{"formula": "Ag2CuAsS4", "sg": "I-42m", "xc": "r²SCAN", "formation energy [eV per atom]": -0.16}
{"formula": "GaSb", "sg": "R-3m, rhombohedral", "xc": "r2SCAN+rVV10", "bulk modulus [GPa]": 54, "measured": "GaSb (F-43m): bulk modulus = 56 GPa (polycrystal, 298 K)"}
{"formula": "zinc-blende AgBr", "xc": "r²SCAN", "net magnetic moment [μB per atom]": 0.00}
{"formula": "YSbSe4", "sg": "P2_1/c, monoclinic", "xc": "r2SCAN+rVV10", "net magnetic moment [μB per atom]": 0.00}